Computed values

[HSE06+D3] ordered W0.5Mo0.5Se2 (Pm, No. 6): energy relative to the P-6m2 order with 0% unlike pairs = -2.637 meV/atom
[SCAN] In4Al2P3As3 (P3m1), on the lattice of In4Ga2P3As3: theoretical smallest direct gap = 0.959 eV
[SevenNet-l3i5 (machine-learned potential)] CuAgCl6 (R-3, No. 148) (remark: doubtful: it relaxed to a cell whose proportions differ from the given one's by over 8%): volume = 25.2 Å³ per atom
[PET-OMat-S (machine-learned potential)] Al3AuCoPdHf3 (P-6, No. 174): bulk modulus = 133 GPa
[r²SCAN] Al2GaNi4Y (R-3m, No. 166): density of states within about 0.2 eV of the Fermi level = 0.373 states/eV per atom, shear modulus (Hill average) = 62.21 GPa, Young's modulus (Hill average) = 160.4 GPa, elastic constant C11 = 239.1 GPa, elastic constant C12 = 103.2 GPa, elastic constant C13 = 80.30 GPa
[AM05] ordered LaTiHf0.5Zr0.5Pt2 (C222, No. 21), constrained to the La2Sc2HfZrPt4 lattice: theoretical band gap = 0.00 eV
[r²SCAN] TlInF6 (R-3): shear modulus (Hill average) = 17.58 GPa, Young's modulus (Hill average) = 43.25 GPa, elastic constant C11 = 40.48 GPa, elastic constant C12 = 6.51 GPa, elastic constant C13 = 28.25 GPa
[HSE06] VYS4 (I41/a, No. 88): electron effective mass = 1.30 electron masses